First-principles data

Within SevenNet-0 (machine-learned potential), InTi2AlSb4 (No. 160) is found to have a compression modulus of 44 GPa.